Simulation summary

| Formula | Symmetry | System | Theory | Lattice constant a [Å] | Lattice parameter c [Å] | Average distance from the dopant site to its 6 nearest neighbors [Å] | Lattice volume change on a per-atom basis [%] |
|---|---|---|---|---|---|---|---|
| trigonal CrNbW₂N₄ | #156 | S on the N site (site 6 of 8), 4.17% S substitution | r2SCAN | 2.861 | 22.58 | 2.326 | 1.984 |